ωB97X-D3(BJ) gives the transition state of the gas-phase protolysis Rh(CH2CHCHCH2)Cp + HBr → Rh(CH2CHCHCH2)Br + CpH (singlet path) a r_H–C (forming bond) of 1.21 Å and a Mayer bond order of the incipient H···C bond of 0.66. ωB97X-D3(BJ) gives the transition state of the gas-phase silylation Hf(N(CH3)2)3Cp + SiH4 → Hf(N(CH3)2)3(SiH3) + CpH (singlet path) a r_H–C (forming bond) of 1.22 Å and a Mayer bond order of the incipient H···C bond of 0.62. ωB97X-D3(BJ) predicts that the product complex of the gas-phase protolysis TaCp(CO)4 + HCl → TaCl(CO)4 + CpH (singlet) has a r(H–C) for the bond made in the reaction of 1.10 Å and a H–C Mayer BO (bond made in the reaction) of 0.96. ωB97X-D3(BJ) predicts that the product complex of the gas-phase protolysis Rh(MeCp)(chd) + CH3CH2OH → Rh(CH3CH2O)(chd) + MeCpH (singlet; MeCpH: 1-methylcyclopentadiene, chd: 1,3-cyclohexadiene) has a r(H–C) for the bond made in the reaction of 1.10 Å and a H–C Mayer BO (bond made in the reaction) of 0.92. ωB97X-D3(BJ) gives the product complex of the gas-phase protolysis Rh(MeCp)(chd) + N2H4 → Rh(NH2NH)(chd) + MeCpH (singlet; MeCpH: 1-methylcyclopentadiene, chd: 1,3-cyclohexadiene) a r(H–C) for the bond made in the reaction of 1.10 Å and a H–C Mayer BO (bond made in the reaction) of 0.91. ωB97X-D3(BJ) gives the activated complex in the gas-phase protolytic reaction between Ti(CH₃)Cl₃ and N₂H₄ that yields Ti(NH₂NH)Cl₃ and CH₄ (singlet path) a r_H–C (forming bond) of 1.44 Å and a Mayer bond order of the incipient H···C bond of 0.39. ωB97X-D3(BJ) gives the TS for the gas-phase reaction AlH(CH₃)₂ + (CH₃)₃CNH₂ → AlH((CH₃)₃CNH)(CH₃) + CH₄, a protolysis (singlet path) a r_H–C (forming bond) of 1.42 Å and a Mayer bond order of the incipient H···C bond of 0.46. ωB97X-D3(BJ) predicts that the gas-phase adduct of Al(C₂H₅)₂I with HI preceding protonolysis to Al(C₂H₅)I₂ and C₂H₆ (singlet) has a r(H–C) for the bond made in the reaction of 4.40 Å and a H–C Mayer BO (bond made in the reaction) of 0.00. ωB97X-D3(BJ) gives the transition state of the gas-phase protolysis Pt(CH2CHCH2)2 + HBr → Pt(CH2CHCH2)Br + CH3CHCH2 (singlet path) a r_H–C (forming bond) of 1.42 Å and a Mayer bond order of the incipient H···C bond of 0.40.